Calculated properties

Compound, Case, Method, Remark, Result
clean Ir(111), "B atom (in BCl2; bonded to 2 Cl, and to Ir of the surface) of reacted BCl3 (split into BCl2 (on Ir) and Cl (on Ir)), adsorbed at an areal density of 0.98/nm²", r2SCAN+rVV10, other products may be lower, shortest bond length B-Cl 1.75 Å; longest bond length B-Cl 1.87 Å; bond length B-Ir (to the surface) 1.99 Å; height above the adsorbate-free surface's top heavy atom 2.1 Å
clean Al(111), "B atom (bonded to 3 Cl, and to Al of the surface) of intact adsorbed BCl3, adsorbed at an areal density of 0.91/nm²", r2SCAN+rVV10, -, shortest bond length B-Cl 1.80 Å; longest bond length B-Cl 1.95 Å; bond length B-Al (to the surface) 2.22 Å; height above the adsorbate-free surface's top heavy atom 2.3 Å